Computed values

Co2NiCu4 (P1) was studied in DFT (r2SCAN), where its density equals 9.110 g cm⁻³, its mean nearest-neighbor separation equals 2.464 angstrom, its a equals 4.296 angstrom, its b lattice parameter equals 4.378 angstrom, its lattice parameter c equals 4.388 angstrom and its avg. NN distance at the Ni site (12 neighbors) equals 2.509 angstrom. Y3Ga3In2N8 (P2/m) was studied in hybrid DFT (HSE06), where its density equals 6.782 g cm⁻³, its mean nearest-neighbor separation equals 2.132 angstrom, its a equals 5.614 angstrom, its b lattice parameter equals 3.291 angstrom, its lattice parameter c equals 10.98 angstrom and its lattice parameter β (conventional cell) equals 99.39 deg. Within DFT (r2SCAN), Ta2Zr2S6TeSe (Cm) is found to have a density of 5.480 g cm⁻³, a mean nearest-neighbor separation of 2.528 angstrom, an a of 12.42 angstrom, a b lattice parameter of 7.146 angstrom, a lattice parameter c of 8.917 angstrom and a lattice parameter β (conventional cell) of 133.8 deg. Within DFT (r2SCAN), Al4BAs4Sb (R3m) is found to have a density of 4.006 g cm⁻³, a mean nearest-neighbor separation of 2.375 angstrom, an a of 3.973 angstrom, a lattice parameter c of 49.13 angstrom and an avg. NN distance at the Al site (4 neighbors) of 2.479 angstrom. Within hybrid DFT (HSE06), PbSnTe2 (P4/mmm) is found to have a density of 7.232 g cm⁻³ and a mean nearest-neighbor separation of 3.217 angstrom. Within DFT (r2SCAN), MnFeCo4Ga2 (R3m) (R3m order with 50% unlike pairs) is found to have a density of 8.721 g cm⁻³ and a mean nearest-neighbor separation of 2.444 angstrom. Within DFT (r2SCAN), Lu5HfN6 (C2/m) is found to have a density of 12.15 g cm⁻³, a mean nearest-neighbor separation of 2.304 angstrom, an a of 5.753 angstrom, a b lattice parameter of 9.961 angstrom, a lattice parameter c of 5.752 angstrom and a lattice parameter β (conventional cell) of 109.5 deg. Within r²SCAN+D3(BJ), C4H12Sn (Pnma) is found to have a density of 1.774 g cm⁻³, a mean nearest-neighbor separation of 1.151 angstrom, an a of 13.27 angstrom, a b lattice parameter of 7.963 angstrom, a lattice parameter c of 6.334 angstrom and an avg. NN distance at the Sn site (4 neighbors) of 2.156 angstrom. Within DFT (r2SCAN), Rh4CuZnGa2 (I4mm) is found to have a density of 10.64 g cm⁻³, a mean nearest-neighbor separation of 2.570 angstrom, an a of 5.965 angstrom and a lattice parameter c of 11.93 angstrom. Within DFT (r2SCAN), Cu6Si2O7 (C2/m) is found to have a density of 5.413 g cm⁻³, a mean nearest-neighbor separation of 1.763 angstrom, an a of 12.00 angstrom, a b lattice parameter of 8.789 angstrom, a lattice parameter c of 9.914 angstrom and a lattice parameter β (conventional cell) of 104.7 deg. Within DFT (r2SCAN), BeMg4Se3Te2 (Imm2) is found to have a density of 3.691 g cm⁻³, a mean nearest-neighbor separation of 2.562 angstrom, an a of 4.189 angstrom, a b lattice parameter of 4.225 angstrom, a lattice parameter c of 30.42 angstrom and an avg. NN distance at the Mg site (4 neighbors) of 2.640 angstrom. Within DFT (r2SCAN), V4Co5Bi5 (I-4) is found to have a density of 10.18 g cm⁻³, a mean nearest-neighbor separation of 2.422 angstrom, an a of 9.246 angstrom, a lattice parameter c of 5.891 angstrom and an average first-shell bond length around the Bi site of 2.775 angstrom. Mn5Ta (P-62m) was studied in DFT (r2SCAN), where its density equals 8.129 g cm⁻³, its mean nearest-neighbor separation equals 2.788 angstrom, its a equals 4.862 angstrom, its lattice parameter c equals 4.547 angstrom and its avg. NN distance at the Mn site (12 neighbors) equals 2.798 angstrom. Within DFT (r2SCAN), HfZrGe2O8 (C2/m) is found to have a density of 6.816 g cm⁻³, a mean nearest-neighbor separation of 1.935 angstrom, an a of 9.308 angstrom, a b lattice parameter of 6.113 angstrom, a lattice parameter c of 4.651 angstrom and a lattice parameter β (conventional cell) of 91.28 deg. Zr2Co3Ni (R-3m) was studied in DFT (r2SCAN), where its density equals 8.613 g cm⁻³, its mean nearest-neighbor separation equals 2.556 angstrom, its a equals 4.864 angstrom, its lattice parameter c equals 11.80 angstrom and its avg. NN distance at the Co site (6 neighbors) equals 2.427 angstrom. InSnSb (F-43m) was studied in DFT (r2SCAN), where its density equals 6.358 g cm⁻³, its mean nearest-neighbor separation equals 3.112 angstrom, its a equals 7.187 angstrom and its avg. NN distance at the In site (8 neighbors) equals 3.112 angstrom. ZrW4Se10 (P-3m1) was studied in r²SCAN+rVV10, where its density equals 8.309 g cm⁻³, its mean nearest-neighbor separation equals 2.574 angstrom, its a equals 3.442 angstrom, its lattice parameter c equals 31.49 angstrom and its avg. NN distance at the Zr site (6 neighbors) equals 2.636 angstrom. Within DFT (r2SCAN), Ca2Au6In (Fm-3m) is found to have a density of 11.20 g cm⁻³, a mean nearest-neighbor separation of 2.807 angstrom, an a of 9.347 angstrom and an avg. NN distance at the Ca site (12 neighbors) of 3.320 angstrom. Ge2STe (Amm2) was studied in r²SCAN+rVV10, where its density equals 5.276 g cm⁻³, its mean nearest-neighbor separation equals 2.520 angstrom, its a equals 4.089 angstrom, its b lattice parameter equals 4.056 angstrom, its lattice parameter c equals 11.57 angstrom and its average first-shell bond length around the Ge site equals 2.760 angstrom. Within hybrid DFT (HSE06), LiBa4Nb3O12 (Im-3m) is found to have a density of 6.191 g cm⁻³, a mean nearest-neighbor separation of 2.156 angstrom, an a of 8.198 angstrom and an avg. NN distance at the Nb site (6 neighbors) of 1.997 angstrom. Within DFT (r2SCAN), Pb2SnSe3 (P-3m1) is found to have a density of 7.410 g cm⁻³, a mean nearest-neighbor separation of 3.053 angstrom, an a of 4.331 angstrom, a lattice parameter c of 10.62 angstrom and an avg. NN distance at the Se site (6 neighbors) of 3.064 angstrom. Mn9Cd3CN2 (P-3m1) was studied in DFT (r2SCAN), where its density equals 7.165 g cm⁻³, its mean nearest-neighbor separation equals 2.195 angstrom, its a equals 5.754 angstrom, its lattice parameter c equals 7.045 angstrom and its avg. NN distance at the Mn site (2 neighbors) equals 2.034 angstrom. SrNbSb2 (R-3m) was studied in DFT (r2SCAN), where its density equals 6.258 g cm⁻³, its mean nearest-neighbor separation equals 2.963 angstrom, its a equals 4.100 angstrom, its lattice parameter c equals 23.19 angstrom and its avg. NN distance at the Nb site (6 neighbors) equals 2.861 angstrom. Zr2S2SeTe (Pm) was studied in r²SCAN+rVV10, where its density equals 4.864 g cm⁻³, its mean nearest-neighbor separation equals 2.612 angstrom, its a equals 6.363 angstrom, its b lattice parameter equals 3.689 angstrom, its lattice parameter c equals 7.025 angstrom and its lattice parameter β (conventional cell) equals 110.2 deg.